First-principles data

crystal & space group & method & formation enthalpy [eV per atom] \\
\hline
GaLa$_3$ & P4/mmm & DFT-LDA & -0.27 \\